According to revTPSS, Sr2Rh2GeSi in P4mm has a D(E) averaged from about 0.2 eV below to about 0.2 eV above EF of 0.534 states/eV per atom.
According to PBEsol, Al2Tl2SSe3 in P3m1 has a heat of formation of -0.71 eV atom⁻¹.
According to PBEsol, NbPd2 in Immm (at 2 GPa) has a D(E) averaged from about 0.2 eV below to about 0.2 eV above EF of 0.602 states/eV per atom and an average electron speed at the Fermi level of 5.646 10⁵ m/s.
According to r²SCAN, IrRh in Pmmn has a computed band gap of 0.00 eV.